{"formula": "BiCuMo₂O₈", "sg": "P1", "xc": "DFT (r2SCAN)", "electronic permittivity": 7.38, "ionic permittivity": 49.2, "refractive index": 2.72, "birefringence": 0.584, "reflectance below the gap": 0.213, "electronic polarisability [Å³ per formula unit]": 25.6}
{"formula": "GaPO2S2", "sg": "C2", "xc": "hybrid DFT (HSE06)", "electronic permittivity": 3.54, "refractive index": 1.88, "birefringence": 0.131, "reflectance below the gap": 0.093, "electronic polarisability [Å³ per formula unit]": 12.4}